{"compound": "ZnO", "space_group": "F-43m, No. 216", "system": "F(i)^{×}, supercell of 32 atoms", "method": "PBE", "largest shift of a host atom [Å]": 0.150}
{"compound": "ordered In0.75Ga0.25N", "space_group": "R3m, No. 160", "system": "Li(i)^{×}, supercell of 32 atoms", "method": "PBEsol", "largest shift of a host atom [Å]": 0.111}
{"compound": "Pd", "space_group": "I4/mmm, No. 139", "system": "B(i)^{×}, (001)-oriented, in-plane biaxial strain of +1%, supercell size 27 atoms", "method": "PBEsol", "largest shift of a host atom [Å]": 0.097}
{"compound": "TiHfCN", "space_group": "R3m, No. 160", "system": "H(i)^{×}, supercell of 28 atoms", "method": "PBE", "largest shift of a host atom [Å]": 0.157}
{"compound": "MgHgSeTe", "space_group": "R3m", "system": "neutral F interstitial, 28-atom cell", "method": "PBEsol", "largest shift of a host atom [Å]": 0.518}
{"compound": "gray As", "system": "B(i)^{×}, supercell of 32 atoms", "method": "PBE+D3(BJ)", "largest shift of a host atom [Å]": 1.028}
{"compound": "LaFeSi", "space_group": "P4/nmm, No. 129", "system": "La(i)^{×}, supercell of 24 atoms", "method": "PBEsol", "largest shift of a host atom [Å]": 0.366}
{"compound": "HfZr2TiO8", "space_group": "P-42m, No. 111", "system": "Ti(i)^{×}, supercell of 24 atoms", "method": "PBEsol", "largest shift of a host atom [Å]": 0.118}
{"compound": "BaSrTi2O6", "space_group": "I4mm, No. 107", "system": "O(i)^{×}, supercell of 30 atoms", "method": "PBEsol", "largest shift of a host atom [Å]": 0.745}
{"compound": "CdCaO2", "space_group": "P-4m2, No. 115", "system": "Li(i)^{×}, supercell of 32 atoms", "method": "PBEsol", "largest shift of a host atom [Å]": 0.336}
{"compound": "NaH", "space_group": "I4/mmm, No. 139", "system": "H(i)^{×}, (001)-oriented, in-plane biaxial strain of +0.5%, supercell size 32 atoms", "method": "PBEsol", "largest shift of a host atom [Å]": 0.495}
{"compound": "Ti2CN", "space_group": "Pmmn, No. 59", "system": "H(i)^{×}, supercell of 32 atoms", "method": "r2SCAN", "largest shift of a host atom [Å]": 0.120}